Computed values

At the r²SCAN level, a Si DB with three O nearest neighbours near the Si(110)/SiO2 interface (model #2) (3.5 Å into the amorphous SiO2 from interface 1, total charge 0, reaction: Si• + H2 → Si-H + H) (remark: one path at one site in one model; the same calculation in HSE06 missed its lab check) shows a ΔEIS vs. DB⁰ + H2(g) of 0.06 eV, an apparent activation energy relative to the separated neutral dangling bond and gas-phase H2 of 0.70 eV, a final-state energy relative to the isolated neutral dangling bond and gas-phase H2 of 0.50 eV and a total-energy change from separated reactants to separated products of 0.56 eV.

According to r²SCAN, a dangling bond of N3≡Ga• type near the GaN(1-100)/SiO2 interface (0.7 Å into the GaN from interface 2, total charge 0, reaction: Ga• + H2 → Ga-H + H) (remark: one path at one site in one model; not checked against measurements) has a ΔEIS vs. DB⁰ + H2(g) of 0.09 eV and a total-energy change from separated reactants to separated products of 1.35 eV.

According to RPBE, Si_db (back-bonded to two Si and one O) in the vicinity of the interface of HfO2/SiO2 on a Si(001) substrate (model no. 2) (0.5 Å into the Si from interface 4, the lower (001) face of Si against SiO2, total charge 0, reaction: Si• + H2 → Si-H + H) (remark: one path at one site in one model; the released atom ends up bonded, not free; the same calculation in HSE06 missed its lab check) has a ΔEIS vs. DB⁰ + H2(g) of 0.10 eV, an apparent activation energy relative to the separated neutral dangling bond and gas-phase H2 of 1.05 eV, a final-state energy relative to the isolated neutral dangling bond and gas-phase H2 of 0.15 eV and a total-energy change from separated reactants to separated products of 1.08 eV.

At the HISS level, an interfacial Ge dangling bond (O₂Ge back-bonds) at the Ge(001)/GeO2 interface, structural model 2 (1.1 Å into the amorphous GeO2 from interface 1, total charge 0, reaction: Ge• + H2 → Ge-H + H) (remark: one path at one site in one model; not checked against measurements) shows a ΔEIS vs. DB⁰ + H2(g) of 0.11 eV, an apparent activation energy relative to the separated neutral dangling bond and gas-phase H2 of 1.25 eV and a total-energy change from separated reactants to separated products of 1.16 eV.

At the HISS level, a Si DB backed by three N atoms near the interface of Si3N4 with the polar faces of GaN (1.0 Å into the amorphous Si3N4 from interface 2, the N face, (000-1), of GaN against Si3N4, total charge 0, reaction: Si• + H2 → Si-H + H) (remark: one path at one site in one model; not checked against measurements) shows a ΔEIS vs. DB⁰ + H2(g) of 0.13 eV, an apparent activation energy relative to the separated neutral dangling bond and gas-phase H2 of 0.70 eV and a total-energy change from separated reactants to separated products of 0.49 eV.

At the HSE06 level, a Si dangling bond (backed by two Si and one Ge, a model of the Pb1 centre) near the interface of SiO2 on Si0.75Ge0.25(001) with the in-plane lattice parameter of the Si0.75Ge0.25 fixed to that of Si (1.0 Å into the Si0.75Ge0.25 from interface 1, total charge 0, reaction: Si• + H2 → Si-H + H) (remark: one path at one site in one model; this method missed its lab check) shows a ΔEIS vs. DB⁰ + H2(g) of 0.17 eV, an apparent activation energy relative to the separated neutral dangling bond and gas-phase H2 of 1.39 eV, a final-state energy relative to the isolated neutral dangling bond and gas-phase H2 of 1.23 eV and a total-energy change from separated reactants to separated products of 1.21 eV.

According to HISS, a Si dangling bond with two Ge back bonds and one O back bond near the interface between a HfO2/SiO2 stack and Si0.75Ge0.25(001) strained to the Si lattice constant (0.4 Å into the Si0.75Ge0.25 from interface 4, the lower (001) face of Si0.75Ge0.25 against SiO2, total charge 0, reaction: Si• + H2 → Si-H + H) (remark: one path at one site in one model; the released atom ends up bonded, not free; the same calculation in HSE06 missed its lab check) has a ΔEIS vs. DB⁰ + H2(g) of -0.15 eV, an apparent activation energy relative to the separated neutral dangling bond and gas-phase H2 of 0.84 eV and a total-energy change from separated reactants to separated products of 0.81 eV.

At the r²SCAN level, a threefold-coordinated Ge atom with one dangling bond and three Ge neighbours, near the interface between SiO2 and Ge(001) (1.1 Å into the Ge from interface 2, total charge 0, reaction: Ge• + H2 → Ge-H + H) (remark: one path at one site in one model; not checked against measurements) shows a ΔEIS vs. DB⁰ + H2(g) of -0.04 eV and a total-energy change from separated reactants to separated products of 1.56 eV.